| formula | system | functional | remark | defect level (0/-1) measured from the valence band edge of monoclinic HfO₂ [eV] | defect level (-1/-2) measured from the valence band edge of monoclinic HfO₂ [eV] |
|---|---|---|---|---|---|
| O interstitial near the m-HfO₂(001)/a-SiO₂ interface | 2.1 Å into the monoclinic HfO2 from interface 1, bonded to 1 O at charge +2, bonded to 1 Hf + 2 Si at charge -2 | HISS | one site in one model; a metastable level in HSE06; includes a wider rearrangement of the stack; the defect moves or rebonds away from this site; not converged with the cell's size; the same calculation in HSE06 missed its lab check | 3.25 | 2.46 |